DFT results

Compound & Symmetry & System & Theory & Remark & Result \\
\hline
Nb$_{3}$VSi$_{2}$C$_{2}$ & P3m1 & - & WC & - & average DOS within approximately ±0.2 eV of the Fermi level 0.408 states/eV per atom \\
Pb$_{3}$GeS$_{4}$ & Amm2 & - & r2SCAN0+SOC & - & calculated minimum vertical band gap 1.957 eV \\
W$_{3}$Cu$_{2}$ & I4/mmm & - & PET-OMat-S (machine-learned potential) & - & bulk modulus B$_{0}$ 225 GPa \\
orthorhombic perovskite SrZrO$_{3}$ & Pnma & - & HISS & - & calculated minimum vertical band gap 6.196 eV \\
AgCuMgSiSe4 & I-4 & - & HSE & - & heat of formation -0.66 eV per atom \\
TaO2 & P-3m1 & - & LDA+SOC & - & lowest zone-centre optic mode frequency (negative when imaginary) 340.4 cm⁻¹ \\
CoPd$_{5}$ & P$\bar{6}$2m & - & HSE & doubtful: the run may have ended in a false, metastable or unconverged electronic or spin state & net magnetic moment μ 0.67 μ_B/atom \\
HfTi4S4Se6 & P3m1 & -2.4% uniaxial strain along [1-100] & r2SCAN+D3(BJ) & - & lowest zone-centre optic mode frequency (negative when imaginary) 15.25 cm⁻¹ \\
ordered In$_{0.5}$Al$_{0.5}$P$_{0.25}$As$_{0.75}$ & P3m1 & +2.4% biaxial strain in the (10-10) plane, other dimensions held & r²SCAN & - & lowest zone-centre optic mode frequency (negative when imaginary) 44.73 cm⁻¹ \\
V$_{5}$RhAl$_{2}$ & P$\bar{4}$m2 & - & SOGGA & doubtful: it includes the strain energy of another functional's geometry & heat of formation -0.34 eV per atom \\
YNbS$_{4}$ & P2/c & on the lattice of LaNbS4 & GGA-PBEsol & without LO-TO splitting & ω$_{max}$(Γ) 392 cm⁻¹ \\
NbCdCl$_{4}$ & C2/m & - & rVV10 & without LO-TO splitting & ω$_{max}$(Γ) 329 cm⁻¹ \\